[r²SCAN] high-pressure clinoenstatite (magnesium metasilicate) [C2/c, monoclinic], at 600 K: third-order anharmonic force in classically sampled thermal configurations as a percent of the harmonic force = 18, % of heat-carrying phonon scattering from 4ph processes = 12, 100 × κC/(κP + κC) = 16
[r²SCAN] trigonal RbSc(SO4)2 [P-3m1, trigonal] (remark: has imaginary modes): clamped-ion dielectric permittivity ε(∞) = 2.49, refraction index = 1.58, birefringence = 0.044, sub-bandgap reflectance = 0.050, electronic polarizability = 15.2 Å³ per formula unit, ωLO,max = 1297 cm⁻¹; vs measured: RbSc(SO4)2 (phase not stated): refractive index 1.553 (single crystal, at 589 nm, greatest principal value)